formula	symmetry	system	theory	remark	result
polar orthorhombic (space group No. 29) ZrO2 co-substituted with La (3.12% of cation sites) and Ga (3.12% of cation sites) plus compensating O-site vacancies (1.56% of O sites)	-	zero external stress, single Zr30LaGaO63 SQS cell, concerted ferroelectric switching by O migration across the cation layers via Pbcm	HSE06 on r²SCAN+rVV10 geometries	not checked against measurements	barrier height for polarization switching 148.5 meV per formula unit
bare Co(0001)	-	bis(cyclopentadienyl)cobalt adsorbed, 0.84 nm² cell	r²SCAN+rVV10	crowded by its periodic images; the adsorbed molecule has a nearly broken bond	molecular adsorption energy (negative if bound) -1.87 eV
Be on W's site in amorphous W2N	-	mean over sites	r²SCAN	a learned potential made the glass	local moment on the Be atom 0.0 μB; NN distance around Be 2.28 angstrom
amorphous In-Ga-Zn-O (In:Ga:Zn = 2:1:2)	-	Ga atom (neighbours O at 1.84, 1.85, 1.88 and 1.90 Å; nearest metal Zn at 2.89 Å; 3.3 Å from the defect) at an O vacancy (charge +2; the missing O was bonded to 2 In, 1 Ga and 1 Zn; nearest metals Zn at 1.9 Å, Ga at 2.0 Å, In at 2.4 Å, In at 2.6 Å and Ga at 3.3 Å)	r²SCAN	such values missed their lab check; a learned potential made the glass	⁷¹Ga quadrupole coupling constant (C_Q) 18.2 MHz; asymmetry η_Q of the quadrupole coupling tensor 0.55
IrSi	Pnma	C interstitial migration	r²SCAN	not checked against measurements	3D migration energy barrier E_m without zero-point correction 1.61 eV; ZPE-corrected migration barrier for 3D diffusion 1.57 eV
Ti(NH2)I on the N/Ti-terminated (100) surface of TiN	-	-	r²SCAN+rVV10//rev-vdW-DF2	the same calculation in rev-vdW-DF2 missed its lab check	ΔE_form (ref. Ti(s), HI(g), NH3(g), H2(g)) -3.21 eV
Si3N4 in non-crystalline form	-	reaction Si-N + H2 → Si-H + H-N of one molecule with one Si-N bond, single reaction site picked for a low TS: breaking bond 1.79 Å, first shell of attacked Si 4 N, first shell of leaving N 3 Si, angles to the bond at leaving atom 108° and 123°	r²SCAN+rVV10	this method missed its lab check on reaction energies; a learned potential made the glass	energy change on reaction, starting from the free gas and the gas-free glass (negative when favoured) -0.02 eV
Al/Ni-terminated NiAl(110) with one Ni atom 2.1 Å below the surface replaced by Zr	-	-	RPBE on rescaled rev-vdW-DF2 geometries	the same calculation in rev-vdW-DF2 missed its lab check on pure metals	substitution energy of Zr for Ni relative to solid Zr and ferromagnetic bulk Ni 1.91 eV; E_seg (vs. equivalent site 4.2 Å deep, negative when this site is preferred) -0.42 eV
H at an interstitial site in a-InGaZnO4	-	168-atom supercell, sample 7, E_F at the CBM, referenced to ½H2	HSE06	a learned potential made the glass; the activation energy is too high, to judge by measurements	E_form,min + E_mig (long-range), charge +1 0.19 eV
a free-standing (101) film of 7 cation layers cut from non-polar orthorhombic (Pbcn) ZrO2	-	indexed on a 5.0 × 5.6 × 5.2 Å cell, bare	r²SCAN+rVV10	this method missed its lab check; the Pbcn crystal isn't quite a minimum	(d_1,2 − d_bulk)/d_bulk for cation planes numbered from the face with higher E_vac -28.2 %; (d_2,3 − d_bulk)/d_bulk for cation planes numbered from the face with higher E_vac 15.2 %; (d_3,4 − d_bulk)/d_bulk for cation planes numbered from the face with higher E_vac -5.2 %; (d_4,5 − d_bulk)/d_bulk for cation planes numbered from the face with higher E_vac -1.2 %; (d_5,6 − d_bulk)/d_bulk for cation planes numbered from the face with higher E_vac 15.8 %; (d_6,7 − d_bulk)/d_bulk for cation planes numbered from the face with higher E_vac -30.6 %
first transition state in the aqueous cleavage of the Si-Si bond of SiH2(OH)-SiH2PH2 (a cluster model of phosphorus-doped silicon) by HF2⁻	-	3 further explicit waters, etchant at 1 mol/L, associative path; at this point: Si-F forms and 2 H transfers	ωB97M-V/SMD//B3LYP-D4	-	Wiberg index of the scissile Si–Si bond to the leaving group 0.94; IAO charge on the central Si atom 0.90 e; IAO charge on the leaving Si 0.33 e; forming-bond Si–F Wiberg index 0.16
H3O⁺-mediated Si–O bond hydrolysis in Si(OH)3–OSi(OH)3 (SiO2 cluster model) in aqueous solution	-	plus 2 explicit H2O, etchant conc. 1 M, proceeding associatively	ωB97M-V/C-PCM//B3LYP-D4	this method missed its lab check; probably too high, as the hydronium must stay beside the bond	ΔG‡ at 25 °C (maximum rise in G from the reactants or any prior minimum) 73.7 kJ mol⁻¹; log10 of the Eyring rate constant per bond (s⁻¹) at 25 °C and 1 M etchant -0.1
free pair of neutral helium and molybdenum atoms	-	collision: head-on, energy: CM frame, electronic state: lowest found	scalar-relativistic PBE0	not checked against measurements	r_min at 1000 eV 0.2625 angstrom; r_min at 3000 eV 0.1476 angstrom
α-cristobalite SiO2(101) surface with 4.9 single silanol groups per nm²	-	reacted ClF3 (split into ClF2HO (with OH from the slab, with no bond to the surface) and F (on Si)), adsorbed at an areal density of 0.61/nm²	r²SCAN on r²SCAN+rVV10 geometries	other products may be lower	change in vacuum level on adsorption (after minus before) 0.56 eV
clean Ru(0001) surface	-	reaction Ta(NMe2)5 → Ta(NMe2)4* + NMe2* (Ta(NMe2)5 = pentakis(dimethylamido)tantalum) at a full inhibitor layer of acetic acid (bound by AcOH → C2H3O2* + ½ H2; 7.6 per nm²), surface cell area 1.57 nm²	r²SCAN+rVV10	not checked against measurements; a surface atom is drawn up, over an unknown barrier; its electronic state is in doubt; the top may be a constrained point on the way into the layer	transition-state energy referenced to the reactants at infinite separation 5.38 eV; E_TS(inhibited) − E_TS(uninhibited), each at its best site 7.70 eV
gas-phase proton-transfer reaction HfI4 + N2H4 → Hf(NH2NH)I3 + HI	-	-	PBE0-D3(BJ)//ωB97X-D3(BJ)	the same calculation in ωB97M-V missed its lab check on transition metals' reaction enthalpies	H(products) − H(reactants) at 298 K 4.3 kJ mol⁻¹
OH-terminated m-HfO2(-111) (terminal OH: 2.3 nm⁻², bridging OH: 2.3 nm⁻²)	-	C atom (in C4H13HfN2; bonded to 3 H and N; one of 4 alike) of the adsorbed product of the step O-Hf(NMe2)3* → O-HfH(NMe2)2* + MeN=CH2 (earlier: Hf(NMe2)4 binds at O-H and loses NMe2 as HNMe2), adsorbed at an areal density of 0.76/nm²	r²SCAN on r²SCAN+rVV10 geometries	the product may have lower forms	C Bader charge (ground state) 0.38 e; Bader charge on C in the core-hole state, including the charge of the hole -0.76 e; adsorbate's uptake of Bader electrons in response to core ionisation (overstates the charge transfer) 0.16; CLS_max − CLS_min for C 1s over like atoms (initial state) 0.14 eV
single Al-for-Pt substitution 1.0 Å under the terminating Si plane of PtSi(011)	-	aluminum atom shifts off its nominal site on relaxing, crystal axes b < a < c	rev-vdW-DF2	this method missed its lab check on pure metals	Al-for-Pt substitution energy vs. solid aluminum and platinum 1.17 eV; E_seg (vs. equivalent site 4.0 Å deep, negative when this site is preferred) -0.61 eV
gaseous ZnMe(dmp)	-	name: (3-dimethylaminopropyl)(methyl)zinc	ωB97M-V//ωB97X-D3(BJ)	not checked against measurements	ionization energy without geometry relaxation 8.23 eV; adiabatic ionisation energy 7.23 eV
GaPtZr	P-62c	r2SCAN lattice parameters and atomic positions	PBEsol + Boltzmann transport with a constant mean free path	the same calculation in r2SCAN missed its lab check; so anisotropic that a polycrystal's value can lie far from the mean	single-band carrier concentration at 295 K from the absolute value of the mean R_H 0.949 ×10²² cm⁻³; Hall mobility per nm of mean free path at 295 K 1.80 cm²/(V s)
GaCuZr	P63/mmc	r2SCAN lattice parameters and atomic positions	HSE06 + Boltzmann transport with a constant mean free path	the same calculation in r2SCAN missed its lab check; the lattice has imaginary phonons at 295 K in one or more functionals	ordinary low-field Hall coefficient R_H for B ∥ a at 295 K (negative for electrons) 1.11 ×10⁻¹⁰ m³/C; low-field ordinary Hall coefficient R_H at 295 K for B ∥ c 4.71 ×10⁻¹⁰ m³/C; orientationally averaged weak-field ordinary Hall coefficient at 295 K 2.31 ×10⁻¹⁰ m³/C
Cu	Fm-3m	Si_Cu + B_i defect complex, 108-atom host supercell	r²SCAN	-	distance between the silicon and boron atoms in the most energetically favorable arrangement found 4.05 angstrom
HBr at the H-terminated 4H-SiC(0001) surface, one H atom per topmost Si	-	undissociated, 1.02 molecules/nm²	ωB97M-V//r²SCAN+rVV10	not checked against measurements	ΔE_ads (negative means binding) -0.14 eV
fluorinated bixbyite In2O3(111), with 3.4 bridging F per nm²	-	surface F atom (bonded to 2 In; 0.3 Å below the surface's top heavy atom; one of 3 alike)	r²SCAN+rVV10	-	d_min(F–In) 2.21 angstrom; distance from F to its farthest bonded In neighbor 2.29 angstrom